Simulation summary

* AlGe$_{2}$La, (001) slab, slab thickness of about 7 Å, surface indexed in the ordered cell: PBEsol a 4.481 Å, b-axis length 16.34 Å, mean nearest-neighbour (NN) spacing 2.662 Å, separation of the outermost nuclei along the surface normal 4.882 Å
* LaScC (Pmmn), neutral N interstitial, 36-atom cell, from the pure elements: r2SCAN defect formation enthalpy ΔH$_{f}$ -2.83 eV